{"formula": "Ga1 Mn1 Ni6", "sg": "P4/mmm, no. 123", "xc": "WC", "total magnetic moment per atom [μB/atom]": 0.64}
{"formula": "At2 Ge1 Sc2", "sg": "R-3m, no. 166", "xc": "r2SCAN+D3(BJ)", "a-axis lattice constant [angstrom]": 4.052, "unit cell dimension c [angstrom]": 31.34, "volumetric mass density [g/cm^3]": 6.513, "⟨dNN⟩ [angstrom]": 2.876}